ML WSe2 contacted by Au(110) / r2SCAN+rVV10 with HSE06 band edges (remark: this method failed a lab check: a barrier's change between two contacts, against spectra) / electron barrier 0.669 eV / hole barrier 1.081 eV
Hf2Si/ZnO(0001) / DFT (r2SCAN) / interface energy -3.02 J/m²
BaAg2(011) [Imma]/C(111) [Fd-3m] stack / r2SCAN+rVV10 with HSE06 band edges (remark: this method failed a lab check: a barrier's change between two metals on one substrate) / electron barrier 3.88 eV / hole barrier 1.43 eV
ZnGa2O4(100) [Fd-3m]/GeTe(100) [Fm-3m] / r2SCAN+rVV10 with HSE06 band edges / valence offset (film less substrate) -3.93 eV / conduction offset (film less substrate) 0.20 eV
Sb(0001)/ZnO(10−10) / r2SCAN+rVV10 / spacing 2.34 Å
crystalline TiZrN2 deposited on ZrO2, with 4.5 O/nm² at the interface / DFT (r2SCAN) (remark: a learned potential made the glass) / work function of the parted electrode 5.827 eV
InSe(0001) [P-6m2]/GaAs(111)B [F-43m] / r2SCAN+rVV10 with HSE06 band edges / valence offset (film less substrate) -1.33 eV / conduction offset (film less substrate) -1.54 eV
AuSn4(001) [Ccce]/TiS2(0001) [P-3m1] interface / r2SCAN+rVV10 / shortest distance across 2.60 Å / interface dipole -1.65 eV
TaAs2(10-1) [C2/m]/SrSe(100) [Fm-3m] interface / r2SCAN+rVV10 / shortest distance across 3.08 Å / interface dipole 0.73 eV
Mo2C(010) [Pbcn]/SnO2(100) [P4_2/mnm] stack / r2SCAN+rVV10 with HSE06 band edges (remark: this method failed a lab check: a barrier's change between two metals on one substrate) / electron barrier -0.38 eV / hole barrier 3.23 eV
V3Mo deposited on Al2O3 / DFT (r2SCAN) (remark: a learned potential made the glass; this method failed a lab check: effective work function on HfO₂) / effective work function 3.916 eV
ML Sb2Te3 contacted by Cd(10-10) / r2SCAN+rVV10 with HSE06 band edges (remark: this method failed a lab check: a barrier's change between two contacts, against spectra) / electron barrier -0.238 eV / hole barrier 0.972 eV
vertical PtTeS/MoS2 heterostructure of monolayers / r2SCAN+rVV10 with HSE06 band edges / electron barrier from the lower sheet into the upper -1.067 eV
P42/mnm CoGa3(100) on F-43m CdTe(110) / r2SCAN+rVV10 (remark: this method failed a lab check: work of separation) / work of separation 1.04 J/m²
NiGe/AlGaAs2(001) / DFT (r2SCAN) / interface energy 1.22 J/m²
Pt(001) on Re-ended ReB2(0001) (rhenium diboride structure) / r2SCAN+rVV10 / work of separation 5.44 J/m² / work of adhesion (at most twice the metal's surface energy) 5.00 J/m² / contact angle 0 degrees / spacing 2.06 Å
Ta3Sn on amorphous ZrO2 / r2SCAN with HSE06 band edges (remark: a learned potential made the glass; doubtful) / hole barrier 3.721 eV
CuAu(101) on GeO2(110) (rutile structure) / r2SCAN+rVV10 with HSE06 band edges / electron barrier 0.37 eV
GaSe(0001) [P6_3/mmc]/MoS2(0001) [R3m] / r2SCAN+rVV10 with HSE06 band edges / valence offset (film less substrate) 0.27 eV / conduction offset (film less substrate) 0.66 eV
Pb(111)/ScN(001) / r2SCAN+rVV10 (remark: this method failed its lab check) / work of separation 0.66 J/m² / work of adhesion (at most twice the metal's surface energy) 0.66 J/m² / contact angle 65 degrees
Al0.6Mg0.4O0.95N0.24/4H-SiC / DFT (r2SCAN) (remark: a learned potential made the glass) / insulator density 2.835 g/cm³ / insulator's optical permittivity 2.999
GaN(110) [F-43m]/Sb2S3(100) [Pnma] interface / r2SCAN+rVV10 / work of separation 0.53 J/m² / shortest distance across 2.23 Å / interface dipole 0.28 eV
Ga(010)/YAlO3(001) / r2SCAN+rVV10 / spacing 1.73 Å
Ir(111)/SnO2-terminated BaSnO3(001) / r2SCAN+rVV10 with HSE06 band edges / electron barrier 0.25 eV
Ga in place of Ge at the interface of NiGe(101) on Ge(111), 1.79×10¹⁴ per cm² / hybrid DFT (HSE06) (remark: an idealized interface; the same calculation in r2SCAN failed its lab check) / segregation energy (from the interior of Ge) -0.86 eV / segregation energy (from the interior of NiGe) -0.30 eV / partition energy (inside NiGe less inside Ge) -0.55 eV
P4/mbm V3B2(100) on C2/c LuNbO4(110) / r2SCAN+rVV10 (remark: this method failed a lab check: work of separation) / work of separation 1.93 J/m²
YAg/β-Ga2O3(001) / r2SCAN with HSE06 band edges (remark: this method failed its lab check) / electron barrier -0.14 eV / hole barrier 4.32 eV
AgMg(110) on HfO2(101) (tetragonal zirconia structure) / r2SCAN+rVV10 / spacing 2.05 Å
AgGaSe2(103) [I-42d]/CuGaTe2(103) [I-42d] / r2SCAN+rVV10 (remark: not checked against measurements) / valence offset (film less substrate) -0.80 eV / conduction offset (film less substrate) -0.60 eV
RuSi(100) [P2_13]/GaN(10-10) [P6_3mc] / r2SCAN+rVV10 with HSE06 band edges / valence offset (film less substrate) 1.48 eV / conduction offset (film less substrate) -1.03 eV
Cu2O(111) [Pn-3m]/Si(111) [Fd-3m] / r2SCAN+rVV10 with HSE06 band edges / valence offset (film less substrate) -0.57 eV / conduction offset (film less substrate) 0.27 eV
F-43m GaN(111)B on F-43m SiC(111)A, fit 4 / r2SCAN+rVV10 / work of separation 7.49 J/m² / shortest distance across 1.82 Å / interface dipole -1.25 eV